Simulation summary

Formula  Space group  Theory  Formation energy referenced to the P$\bar{6}$2m phases of Zr$_3$Ir$_2$RhIn$_3$ and Ti$_3$Ir$_2$RhIn$_3$ [meV/atom]
In$_3$RhIr$_2$Ti$_2$Zr  No. 38  DFT (r2SCAN)  13.29